r2SCAN+rVV10 run on hydrogen-terminated Si(001)-2×1 surface, reaction SnH4(g) + H* → SnH3* + H2(g) (exchange with a surface group; the two bonds swap partners) at a surface Ge atom next to Ge, A = 2.36 nm² per surface cell finished: Sn–Ge distance for the bond formed in the reaction, in the product = 2.60 Å